DFT results

formula, space group, method, one-dimensional rms displacement of Na atoms at 298 K [Å], one-dimensional rms displacement of Cu atoms at 298 K [Å], one-dimensional rms displacement of Te atoms at 298 K [Å], one-dimensional rms displacement of O atoms at 298 K [Å]
Cu2Na2O6Te, C2/m, DFT-r2SCAN, 0.105, 0.085, 0.063, 0.083